Calculated properties

Pd5GaP(101) surface (No. 123), Pd-terminated, with Pd and Pd beneath by DFT-r2SCAN -> work function φ 4.39 eV
ordered Mg0.5Cd0.5Te (No. 160), tellurium antisite on the cadmium site (Te_Cd) by r2SCAN+rVV10 with HSE06 band edges (remark: further charges may be stable) -> free-to-bound emission linewidth at room temperature (hole capture in charge state -2) 0.32 eV
Bi12TiO20 (I23), (100) surface, ending in 2 O over Bi2O2, from the bulk band edges by DFT-HSE06 -> EA 2.84 eV
Rb4Th2(P2Se6)3 (No. 2), substitutional bromine impurity at the selenium site (Br_Se), 2i Wyckoff site with reduced coordinates (0.27, 0.03, 0.98) by DFT-HSE06 -> (+1/-1) level relative to the valence band maximum 1.19 eV, (+1/-1) level's depth below the conduction band minimum 1.14 eV
MgZn2Te3(33-1) surface (No. 9), MgZn2Te3-terminated, with MgZn2Te3 beneath, from the bulk band edges by r2SCAN+rVV10 -> IP 5.63 eV
Ca2Hf7O16 (R-3), (11-23) surface, ending in 5 O over 3 O, from the bulk band edges by DFT-HSE06 -> IP 7.52 eV
Tl3Cu3Ta2S8 (No. 5), tantalum antisite on the copper site (Ta_Cu), Wyckoff position 4c at (0.13, 0.25, 0.68), growth conditions giving the defect its lowest formation energy by r2SCAN+rVV10 with HSE06 band edges -> ΔH_f (E_F = E_VBM + E_g/2) 3.12 eV
Cd3Se2S (Cc), self-trapped hole by r2SCAN+rVV10 (remark: no self-trapped carrier was found) -> self-trapping energy 0.00 eV
Cu2InBSe4 (No. 82), missing copper atom (v_Cu), Wyckoff position 2c at (0, 0.5, 0.25), growth conditions giving the defect its lowest formation energy by r2SCAN with HSE06 band edges -> formation energy at the VBM for charge state 0 0.36 eV, formation energy at the VBM for charge state -1 0.45 eV
Mn0.75Hf0.25B2 (No. 191), random alloy by DFT-r2SCAN -> mixing energy 81.3 meV atom⁻¹, interaction parameter Ω 1.300 eV per shared site, mass density 6.90 g/cc, excess volume relative to Vegard's law 3.2 %
zircon-type HfSiO4, self-trapped electron by DFT-r2SCAN -> self-trapping energy 0.55 eV, energy level below the conduction band minimum 1.33 eV, structural distortion energy ΔE_dist 0.78 eV, activation energy for hopping 0.21 eV
SnS2 (No. 227), sulfur self-interstitial (S_i), Δμ at the growth limit of lowest defect ΔH_f by r2SCAN with HSE06 band edges (remark: further charges may be stable) -> formation energy at the VBM for charge state +4 -1.33 eV, formation energy at the VBM for charge state +3 -0.99 eV, formation energy at the VBM for charge state +2 -0.56 eV, formation energy at the VBM for charge state +1 0.34 eV, formation energy at the VBM for charge state 0 1.26 eV, formation energy at the VBM for charge state -1 4.33 eV
CaLaGa3S7 (P21), Ho on Ca's site by DFT-HSE06 (remark: 4f levels left out) -> (+1/-1) level relative to the valence band maximum 2.80 eV, (+1/-1) level's depth below the conduction band minimum 0.53 eV
wurtzite ZnO (No. 186), tin–tin defect pair (Sn_Zn–Sn_Zn) by DFT-r2SCAN (remark: Sn_Zn–Sn_Zn(+4) may not be converged) -> metastable (+4/+3) level relative to the valence band maximum 0.52 eV
BeCdSi2As4(110) surface (No. 82), CdSiAs2-terminated, with As beneath, from the bulk band edges by DFT-r2SCAN -> IP 5.15 eV
SrSi7N10 (No. 7), substitutional sulfur impurity at the nitrogen site (S_N), at (0.2, 0.16, 0.33) on Wyckoff site 2a, growth optimized to form this defect by r2SCAN with HSE06 band edges -> ΔH_f (E_F = E_VBM + E_g/2) 2.39 eV
SrCuSF (No. 129), missing copper atom (v_Cu), Δμ at the growth limit of lowest defect ΔH_f by r2SCAN with HSE06 band edges -> formation energy at the VBM for charge state 0 0.63 eV, formation energy at the VBM for charge state -1 0.77 eV
Ag2HfF6 (No. 189), substitutional scandium impurity at the hafnium site (Sc_Hf) by r2SCAN with HSE06 band edges (remark: further charges may be stable) -> (0/-1) level relative to the valence band maximum 1.88 eV, (0/-1) level's depth below the conduction band minimum 2.69 eV
C10H14Cl4CoN4 (No. 15), neutral missing cobalt atom (v_Co), Co-rich conditions by r2SCAN+rVV10 -> formation energy 4.00 eV
CaBe2As2(0001) surface (No. 164), Be-terminated, with As beneath by DFT-r2SCAN -> calculated band gap at the surface 0.85 eV
ordered In0.7Ga0.3(1-20) surface (No. 2), In7Ga3-terminated, with In7Ga3 beneath by DFT-r2SCAN -> work function φ 3.96 eV
Fe0.125Si2.875N4 (No. 176), random alloy by DFT-HSE06 -> calculated energy band gap 0.84 eV
MnFe(BO3)2(102) surface (No. 2), O-terminated, with O and MnFeB2O2 beneath, from the bulk band edges by r2SCAN+U -> IP 6.63 eV
Pb3ZrTi2O9 (No. 25), substitutional manganese impurity at the zirconium site (Mn_Zr) by r2SCAN with HSE06 band edges (remark: further charges may be stable) -> number of unpaired electrons (q = +1) 2, number of unpaired electrons (q = 0) 3, number of unpaired electrons (q = -1) 4, number of unpaired electrons (q = -2) 5
C-type Sc2O3, substitutional magnesium impurity at the scandium site (Mg_Sc), 24d site (0.29, 0, 0.25) by r2SCAN with HSE06 band edges -> (0/-1) level relative to the valence band maximum 1.06 eV, (0/-1) level's depth below the conduction band minimum 4.63 eV
o'-P2O5 (Pnma), C on O's site, site 8d at 0.13 0.0 0.29 by DD-RSH-CAM -> (-1/-2) level relative to the valence band maximum 6.92 eV, (-1/-2) level's depth below the conduction band minimum 3.30 eV
ordered BeSn0.5Si0.5As2(110) surface (No. 82), BeSnAs2-terminated, with As beneath, from the bulk band edges by DFT-r2SCAN -> IP 5.09 eV
Zr8Co2N(100) surface (No. 12), Zr-terminated, with N beneath and, on the other side, Zr-terminated, with Zr and Co beneath by DFT-r2SCAN -> surface energy γ̄ (mean of top and bottom surfaces) 1.76 J/m2, average of the principal surface stresses (mean of both faces, tension positive) 1.0 N/m
Pr2(HPO3)3·H2O (No. 14), praseodymium self-interstitial (Pr_i), in equilibrium with the host's decomposition products by r2SCAN with HSE06 band edges -> ΔH_f (E_F = E_VBM + E_g/2) 6.21 eV
CaF2 (Fm-3m), Na on Ca's site next to O on F's site by PBE0 (remark: the host may rearrange around Na_Ca–O_F(+1)) -> (+2/+1) level relative to the valence band maximum 1.17 eV
rutile SnO2, vacancy–indium defect pair (v_O–In_Sn) by DFT-HSE06 -> defect magnetic moment μ in the q = +1 state 0 μ_B
Ba4AgAuO6 (Cmcm), Ag vacancy, in the growth that favours it most by r2SCAN with HSE06 band edges (remark: further charges may be stable) -> ΔH_f (E_F = E_VBM + E_g/2) 0.48 eV